Crystal & Case & Theory & Remark & Change in the vacuum energy level from the adsorbate-free to the adsorbate-covered surface [eV] \\
\hline
dried amorphous SiO₂ surface with strained, exposed Si and a free OH density of 1.4 nm⁻² & intact adsorbed pyrrole, coverage 0.69 per nm² & r2SCAN on r2SCAN+rVV10 geometries & one small patch, and a learned potential made the glass; the surface is metastable, as it has a lower form & -0.96 \\